DFT results

Al(N(CH3)2)Cl adsorbed on Al-terminated D023-ZrAl3(110)
functional: rev-vdW-DF2
shortest adsorbate-to-substrate Al–Zr bond distance: 2.75 Å
shortest bond from adsorbate Al to surface Al: 2.81 Å
shortest adsorbate-to-substrate N–Al bond distance: 2.02 Å
Al-N bond length of the adsorbed species: 1.96 Å
C-N bond length of the adsorbed species: 1.48 Å
Al-Cl bond length of the adsorbed species: 2.16 Å